Calculations on In substituting for Al (3-fold site) in IrAl3 (P63/mmc) (4.17% In) with rev-vdW-DF2 yield a density of states within about 0.4 eV of the Fermi level of 0.226 states/eV per atom. Calculations on a (010)-oriented In3Ga2PAs4 surface (No. 8) (8.3 Å thick film) with optPBE-vdW yield an ionization energy of 5.2 eV. Calculations on a Ge-on-Ti substitution in dititanium carbide (No. 227) (site fraction 1/32) with DFT (LDA) (remark: doubtful: it includes the strain energy of another functional's geometry) yield a substitution energy of 2.7 eV. Calculations on Ru2Co (P-3m1) with hybrid DFT (HSE06) (remark: doubtful: it includes the strain energy of another functional's geometry) yield a formation energy of 0.2 eV per atom. Calculations on a S-on-P substitution (site 2 of 2) in Ga2NP (No. 1) (site fraction 1/8) with DFT (r2SCAN) yield a substitution energy of 0.1 eV. Calculations on a neutral Hf antisite on the Ti site in a sheet of Hf2TiSe6 (supercell size: 36 atoms) with DFT (r2SCAN) yield an electron affinity of 5.2 eV. With PET-OMat-S (machine-learned potential), we obtain for VCr7 (No. 139) an elastic constant C44 of 83.27 GPa, a Poisson's ratio (Hill average) of 0.288, a longitudinal speed of sound in a polycrystal of 6.986 km/s, a transverse speed of sound in a polycrystal of 3.809 km/s and an elastic Debye temperature of 556.8 K. With hybrid DFT (HSE06), we obtain for Co substituting for In in rock-salt InAs (Fm-3m) (1 in 27) (remark: doubtful) a density of states within about 0.4 eV of the Fermi level of 0.393 states/eV per atom.